First-principles data

Compound	System	Functional	Quadrupole coupling eQVzz/h of ⁶⁹Ga [MHz]	Net spin on the atom (in its Voronoi cell) [electrons]
hexagonal gallium mononitride	nitrogen–aluminum complex (N_{i}–Al_{Ga}), charge 0, spin 1/2, about C1 symmetry, nucleus: Ga with 4 N at 1.86 to 1.93 Å, 1.86 Å from the atom with the most spin	PBEsol on HSE06 geometries	12.0	0.002